Computed values

SnGe₂SeTe₂ [#156] / MACE-MPA-0 (machine-learned potential) / shear modulus (Hill average) 13.59 GPa / Young's modulus (Hill average) 35.45 GPa / elastic constant C11 66.76 GPa / elastic constant C12 21.10 GPa / elastic constant C13 22.55 GPa / elastic constant C33 29.21 GPa
Yb4SeS3 [Pm-3m] / r2SCAN meta-GGA / shear modulus (Hill average) 51.94 GPa / Young's modulus (Hill average) 122.6 GPa / highest zone-centre vibration of the computed cell 251.7 cm⁻¹ / energy of mixing from YbSe and YbS in the Fm-3m structure 16.99 meV/atom / Poisson's ratio (Hill average) 0.180 / longitudinal speed of sound in a polycrystal 4.061 km/s
MgZnSi2O6 [Cm] / MACE-MPA-0 (machine-learned potential) / shear modulus (Hill average) 50.49 GPa / Young's modulus (Hill average) 124.3 GPa / highest zone-centre vibration of the computed cell 975.4 cm⁻¹
Ga₂AlAsSb₂ [#156] / PET-OMat-S (machine-learned potential) / shear modulus (Hill average) 29.84 GPa / Young's modulus (Hill average) 74.41 GPa / elastic constant C11 92.28 GPa / elastic constant C12 29.69 GPa / elastic constant C13 23.43 GPa / elastic constant C33 103.5 GPa
AgAu₄CuSn₆ [#146] / PET-OMAD-S (machine-learned potential) / shear modulus (Hill average) 23.05 GPa / Young's modulus (Hill average) 63.25 GPa / highest zone-centre vibration of the computed cell 195.1 cm⁻¹ / Poisson's ratio (Hill average) 0.372 / longitudinal speed of sound in a polycrystal 3.264 km/s / transverse speed of sound in a polycrystal 1.474 km/s
Bi₂Sb₄Se₆Te₃ [#12] / PET-MAD-S 1.6+D3(BJ) (machine-learned potential) / shear modulus (Hill average) 18.49 GPa / Young's modulus (Hill average) 47.29 GPa / Poisson's ratio (Hill average) 0.279
Al₆As₅P [#157] / SevenNet-l3i5 (machine-learned potential) / shear modulus (Hill average) 32.24 GPa / Young's modulus (Hill average) 83.75 GPa / highest zone-centre vibration of the computed cell 395.4 cm⁻¹ / energy of mixing from AlP and AlAs in the P63mc structure -0.638 meV/atom
CuAgBr₂ [#115] / AM05 / shear modulus (Hill average) 4.68 GPa / Young's modulus (Hill average) 13.48 GPa / Poisson's ratio (Hill average) 0.440 / longitudinal speed of sound in a polycrystal 2.888 km/s / transverse speed of sound in a polycrystal 0.943 km/s / elastic Debye temperature 107.7 K
In₂Ga₃AlSb₄As₂ [#8] / PET-OMat-S (machine-learned potential) / shear modulus (Hill average) 26.11 GPa / Young's modulus (Hill average) 65.50 GPa / highest zone-centre vibration of the computed cell 305.4 cm⁻¹ / energy of mixing from In2Ga3AlAs6 and In2Ga3AlSb6 in the Cm structure 26.97 meV/atom
PbGe₂Si₃C₆ [#157] / MACE-MPA-0 (machine-learned potential) / shear modulus (Hill average) 100.8 GPa / Young's modulus (Hill average) 252.7 GPa / highest zone-centre vibration of the computed cell 733.7 cm⁻¹ / energy of mixing from GeSiC2 and PbSiC2 in the P3m1 structure 16.70 meV/atom / Poisson's ratio (Hill average) 0.254 / longitudinal speed of sound in a polycrystal 7.387 km/s
W₅Mo₂ [#139] / SevenNet-l3i5 (machine-learned potential) / shear modulus (Hill average) 76.88 GPa / Young's modulus (Hill average) 212.7 GPa / elastic constant C11 420.8 GPa / elastic constant C12 246.2 GPa / elastic constant C13 246.3 GPa / elastic constant C33 418.3 GPa
Y2TaNbO8 [P-1] / MACE-MPA-0 (machine-learned potential) / shear modulus (Hill average) 81.43 GPa / Young's modulus (Hill average) 211.3 GPa / highest zone-centre vibration of the computed cell 788.6 cm⁻¹ / Poisson's ratio (Hill average) 0.297 / longitudinal speed of sound in a polycrystal 6.904 km/s / transverse speed of sound in a polycrystal 3.709 km/s
zinc-blende ZnO / DFT-LDA / shear modulus (Hill average) 40.35 GPa / Young's modulus (Hill average) 111.7 GPa / elastic constant C11 186.2 GPa / elastic constant C12 147.9 GPa / elastic constant C44 66.11 GPa [experimental value: ZnO (P63mc): shear modulus 47 GPa, Young's modulus 124 GPa (298 K)]
ordered Cd₀.₇₅Zn₀.₂₅S [#25] / PET-OMat-S+D3(BJ) (machine-learned potential) / shear modulus (Hill average) 19.55 GPa / Young's modulus (Hill average) 53.06 GPa
ordered NbAs₀.₅P₀.₅ [#44] / PET-MAD-S 1.6 (machine-learned potential) / shear modulus (Hill average) 92.85 GPa / Young's modulus (Hill average) 234.1 GPa / Poisson's ratio (Hill average) 0.261 / longitudinal speed of sound in a polycrystal 6.300 km/s / transverse speed of sound in a polycrystal 3.585 km/s / elastic Debye temperature 463.6 K
zinc-blende AlP [F-43m] / DFT (PBE) / shear modulus (Hill average) 46.41 GPa / Young's modulus (Hill average) 116.8 GPa / elastic constant C11 123.3 GPa / elastic constant C12 59.29 GPa / elastic constant C44 59.53 GPa / Poisson's ratio (Hill average) 0.259